TaRhNi2 [Amm2, orthorhombic], V_Ni^0 defect (site 2 of 3), supercell of 32 atoms | DFT-r2SCAN | mean outward displacement of first-shell atoms from the defect site -0.014 Å | maximum change in position of a host atom 0.048 Å